Computed values

Within DFT (r2SCAN), Sr2Zn3In5 (space group P-4m2) is found to have a maximum ρλ over the transport axes of 25.9 ×10⁻¹⁶ Ω m². Within r2SCAN+rVV10, C5H3NOS (space group P21/c) is found to have an elastic constant C11 of 15.6 GPa, an elastic constant C12 of 4.9 GPa, an elastic constant C13 of 8.8 GPa, an elastic constant C22 of 63.3 GPa, an elastic constant C23 of 4.9 GPa and an elastic constant C33 of 15.0 GPa. C13H14O7 (space group C2/c) was studied in r2SCAN+rVV10, where its mean atomic volume equals 8.7 Å³ per atom. Within DFT (r2SCAN), the Ta-W-Fe compound TaW2Fe9 (space group R-3m) is found to have a density of states at the Fermi energy including spin-orbit interaction of 0.82 per eV per atom and an E_coh with spin-orbit coupling of 5.17 eV per atom.